{"formula": "gas-phase addition of SiH4 to OsO4 to form OsO2(SiH3O)(OH)", "xc": "ωB97X-D3(BJ)", "Hirshfeld partial charge on the Os atom of the first reactant [e]": 0.97, "length of the hydrogen–silicon bond that reacts in the second reactant [Å]": 1.48, "Mayer bond order in reactant 2 of the H–Si bond involved in the reaction": 0.96}